{"formula": "gaseous BEt3", "case": "name: triethylborane", "xc": "CCSD(T)//ωB97X-D3(BJ)", "first vertical ionization energy [eV]": 10.19, "adiabatic ionisation potential (AIP) [eV]": 9.23}
{"formula": "gaseous GeBr4", "case": "name: germanium tetrabromide", "xc": "r2SCAN-D4//ωB97X-D3(BJ)", "remark": "this method's mean absolute error is over its lab check's limit", "first vertical ionization energy [eV]": 10.09}
{"formula": "gaseous Ni(NH2)", "case": "name: amidonickel", "xc": "ωB97M-V//ωB97X-D3(BJ)", "remark": "not checked against measurements", "first vertical ionization energy [eV]": 7.55, "VEA [eV]": 0.58}
{"formula": "gaseous CF2ClBr", "case": "name: bromochlorodifluoromethane", "xc": "PBE0-D3(BJ)//ωB97X-D3(BJ)", "first vertical ionization energy [eV]": 11.15, "adiabatic ionisation potential (AIP) [eV]": 10.80}
{"formula": "gaseous Al(iPr)Cl2", "case": "name: dichloro(isopropyl)aluminium", "xc": "CCSD(T)//ωB97X-D3(BJ)", "first vertical ionization energy [eV]": 10.12, "adiabatic ionisation potential (AIP) [eV]": 9.10}
{"formula": "gaseous SbH2Ph", "case": "name: dihydrido(phenyl)antimony", "xc": "PBE0-D3(BJ)//ωB97X-D3(BJ)", "remark": "not checked against measurements", "first vertical ionization energy [eV]": 8.89, "adiabatic ionisation potential (AIP) [eV]": 8.21}
{"formula": "gaseous Ta(NMe2)", "case": "name: (dimethylamido)tantalum", "xc": "B2GP-PLYP-D3(BJ)//ωB97X-D3(BJ)", "remark": "not checked against measurements; spin-contaminated; not a one-electron transition, so may not be a spectrum's first strong band", "first vertical ionization energy [eV]": 6.56}
{"formula": "gaseous ReF", "case": "name: rhenium monofluoride", "xc": "B2GP-PLYP-D3(BJ)//ωB97X-D3(BJ)", "remark": "not checked against measurements; includes a large, rough spin-orbit shift; a ground state's spin is unsure", "first vertical ionization energy [eV]": 8.30, "adiabatic ionisation potential (AIP) [eV]": 8.28, "VEA [eV]": 0.89, "adiabatic electron affinity EA_ad [eV]": 1.16}